Computed values

Pt5NiCu4 (110) surface (P4/mmm, No. 123), 7.7 Å thick
functional: HSE06
remark: doubtful
electron work function: 5.07 eV

SrPdAuSi2 (I-4m2), (100) surface, 8.7 Å film
functional: r²SCAN
electron work function: 3.92 eV

In2S3, Br(S) (site 3 of 3) in a sheet, substituted fraction x = 1/12
functional: vdW-DF2
remark: doubtful
electron work function: 4.76 eV

Si2Te3 (P-31m, No. 162), sheet, number of layers: 1
functional: rVV10
electron work function: 4.92 eV

Nb2IrCo3 (10-10) surface (P63/mmc, No. 194), 12.3 Å thick
functional: LDA
electron work function: 4.19 eV

SrRhGa (101) surface (P4/nmm, No. 129), 7.5 Å thick
functional: MVS
electron work function: 3.59 eV

BaAu3Si (I4mm), (100) surface, 7.0 Å film
functional: r²SCAN
electron work function: 3.46 eV

RhPt2Pd8 (001) surface (C2/m, No. 12), 5.9 Å thick
functional: HSE06
electron work function: 5.18 eV

Hf2C (11-20) surface (R-3m, No. 166), 6.5 Å thick
functional: mBEEF
electron work function: 3.32 eV

Ti2TaW2Mo4 (100) surface (C2/m, No. 12), 19.1 Å thick
functional: HSE06
electron work function: 4.22 eV

YScSe2 (10-10) surface (P-3m1, No. 164), 9.9 Å thick
functional: r²SCAN
electron work function: 3.45 eV

MgTiAu4 (110) surface (P4/mmm, No. 123), 9.6 Å thick
functional: optB86b-vdW
electron work function: 4.64 eV

Pd2Ni3 (10-11) surface (R-3m, No. 166), 9.0 Å thick
functional: vdW-DF2
electron work function: 5.25 eV

Zr2NiP2 (P63/mmc), (11-20) surface, 7.5 Å film
functional: r2SCAN+rVV10
electron work function: 3.97 eV

Sr6RhSb2 (P-62m), (10-10) surface, 22.5 Å film
functional: MS-B86bl
electron work function: 2.28 eV

TaCo2B4 (Immm), (010) surface, 7.8 Å film
functional: r²SCAN
electron work function: 5.04 eV

In2GeSTe2 (110) surface (I4mm, No. 107), 11.8 Å thick
functional: r2SCAN+SOC
electron work function: 4.17 eV

Ta6Ni7 (R-3m), (10-11) surface, 12.3 Å film
functional: PBEsol
electron work function: 4.37 eV

TaWS2Se2 (Cm, No. 8), sheet, number of layers: 1
functional: HSE06+D3(BJ)
remark: doubtful
electron work function: 5.92 eV

FePd5, (010) film, slab thickness of about 11 Å
functional: BEEF-vdW
electron work function: 5.11 eV

ordered Sr3In0.5Al0.5 (100) surface (I4/mmm, No. 139), 14.3 Å thick
functional: r²SCAN
electron work function: 2.74 eV

HfTa5Mo4 (101) surface (P4/mmm, No. 123), 6.3 Å thick
functional: HSE06
electron work function: 3.75 eV

Au2Sn (100) surface (I4/mmm, No. 139), 13.0 Å thick
functional: r²SCAN
electron work function: 4.58 eV

Zr2MoCu, (110) film, slab thickness of about 7 Å
functional: vdW-DF3-opt2
electron work function: 4.45 eV

Mg3Sc3Pd2Au, (10-10) film, around 12 Å in thickness, indices relative to the ordered structure's axes, outermost Mg exchanged for Ca
functional: GAM
electron work function: 3.12 eV

TiCoAl (Cmcm), (001) surface, 8.0 Å film
functional: optB86b-vdW
electron work function: 4.26 eV

Ti3InAl2 (110) surface (P4/mmm, No. 123), 4.0 Å thick
functional: r²SCAN
electron work function: 4.08 eV

W2ReS3Se3 (Cm, No. 8), sheet, number of layers: 1
functional: LDA
remark: doubtful
electron work function: 3.83 eV

Co2Hf3Si4 (110) surface (C2/m, No. 12), 10.7 Å thick
functional: HSE06
electron work function: 3.71 eV

Fe2NiTe2 (Ibam, No. 72), sheet, number of layers: 1
functional: BEEF-vdW
electron work function: 4.42 eV

MnGeS4 (C2/m, No. 12), sheet, 2 monolayers
functional: LDA
electron work function: 6.43 eV

TaMo8 (110) surface (I4/mmm, No. 139), 20.0 Å thick
functional: HISS
electron work function: 4.60 eV